{"formula": "CaSiN2", "sg": "P4/nmm", "xc": "MGGAC", "remark": "doubtful", "hole effective mass (harmonic mean over directions) [m_0]": 0.892}
{"formula": "Ce2In8Pd", "sg": "P4/mmm", "case": "uniaxial strain ∥ [100]: -3%", "xc": "r²SCAN", "net magnetization [μ_B/atom]": 0.2}